First-principles data

With DFT-r2SCAN, we obtain for CdZn3Be2Se2S2Te2 (space group P1, no. 1) a frequency of the highest optical mode at Γ in the computed cell of 486.1 cm-1 and an excess enthalpy over a mechanical mixture of P1 Be2Zn3CdSe4Te2 and P1 Be2Zn3CdS4Te2 of 12.81 meV/atom.
Calculations on HgS (space group P42/mnm) with DFT-r2SCAN yield a frequency of the highest optical mode at Γ in the computed cell of 291.9 cm-1.